crystal	symmetry	case	method	remark	energy of the overall reaction per atom removed [eV]
(100) crystal plane of beta-phase ZrF₄, as a surface	-	reaction Zr* + 4 F* + THF(g) → Zr vacancy + ZrF4(THF)(g) at a top Zr atom (originally bonded to 6 F), 1.54 nm² supercell	HSE06-D3(BJ)//r²SCAN+rVV10	not checked against measurements	2.17
(100)-oriented HfF₄ surface	-	reaction Hf* + 4 F* + 2 NH3(g) → Hf vacancy + HfF4(NH3)2(g) at a top Hf atom (originally bonded to 6 F), 1.52 nm² supercell	ωB97M-V//r²SCAN+rVV10	not checked against measurements	1.66
amorphous Al2O3 with 7.2 F per nm²	-	reaction Al* + 3 F* + H2(g) → Al vacancy + AlHF2(g) + HF(g) at a top Al atom (originally bonded to 2 O and 2 F), 1.11 nm² cell	ωB97M-V//r²SCAN+rVV10	r2SCAN+rVV10 missed its lab check on which materials etch; one patch of a glass that a learned potential made; the surface is metastable, as it has a lower form	4.67
fluorinated (111)-oriented slab of bixbyite In₂O₃ with 3.4 × 10¹⁴ fluorine atoms per cm²	-	reaction In* + 3 F* + 3 Hhfac(g) → In vacancy + In(hfac)3(g) + 3 HF(g) at a top In atom (originally bonded to 3 O and 3 F), 1.78 nm² supercell	HSE06-D3(BJ)//r²SCAN+rVV10	r2SCAN+rVV10 missed its lab check on which materials etch	4.26
Ir(111) + adatom	-	reaction Ir* + 2 HCl(g) + 2 PMe3(g) → IrCl2(PMe3)2(g) + H2(g) at the added Ir atom (originally bonded to 3 Ir), 1.59 nm² supercell	rev-vdW-DF2//r²SCAN+rVV10	not checked against measurements; its electronic state is in doubt	-2.96
bulk solid NiCl₂	R-3m	etch reaction NiCl2(s) + HCOOH(g) → NiCl(HCOO)(g) + HCl(g)	ωB97M-V//r²SCAN+rVV10	only r2SCAN+rVV10 has a lab check's verdict	2.81
bulk MgO	Fm-3m	etch reaction MgO(s) + 2 CH3OH(g) → Mg(OCH3)2(g) + H2O(g)	HSE06-D3(BJ)//r²SCAN+rVV10	only r2SCAN+rVV10 has a lab check's verdict	3.47
bulk solid ScF₃	Pm-3m	etch reaction ScF3(s) + PMe3(g) → ScF3(PMe3)(g)	r²SCAN+rVV10	-	2.39
bulk solid HfF₄	C2/c	etch reaction HfF4(s) + 3 CH3SH(g) → HfF(SCH3)3(g) + 3 HF(g)	RPBE//r²SCAN+rVV10	only r2SCAN+rVV10 has a lab check's verdict	3.45
surface-fluorinated wurtzite ZnO(101̄0), θ(F) = 11.9 nm⁻²	-	reaction Zn* + 2 F* + 2 PEt3(g) → Zn vacancy + ZnF2(PEt3)2(g) at a top Zn atom (originally bonded to 4 F and 1 O), 1.34 nm² supercell	r²SCAN+rVV10	not checked against measurements; the surface is metastable, as it has a lower form	0.36
bulk solid ZnF₂	P42/mnm	etch reaction ZnF2(s) + C2H6(g) → ZnF(C2H5)(g) + HF(g)	r²SCAN+rVV10	-	3.57
F-terminated m-HfO₂(1̄11) (18.3 F nm⁻²)	-	reaction Hf* + 4 F* + 2 Ga(NMe2)3(g) → Hf vacancy + HfF2(NMe2)2(g) + 2 GaF(NMe2)2(g) at a top Hf atom (originally bonded to already come out onto the surface, 6.3 Å from its site, and has 6 F), 1.31 nm² cell of a rebuilt version of the surface	rev-vdW-DF2//r²SCAN+rVV10	r2SCAN+rVV10 missed its lab check on which materials etch; the surface has many rebuilt forms, and lower ones may exist; the surface is metastable, as it has a lower form	3.02